Within DFT-PBEsol, BrCa2N2 in C2/c ((010) in-plane biaxial strain of +1%) (remark: doubtful: the average over energy may be far from the value at the Fermi level itself, and can even change the other way) is found to have a density of states within about 0.2 eV of the Fermi level of 0.406 states/eV per atom.